Computed values

Cd1 Te4 Zn3 (P6_3mc, no. 186)
functional: bond-order (force field)
energy of mixing from CdTe and ZnTe in the P63mc structure: 0.106 meV/atom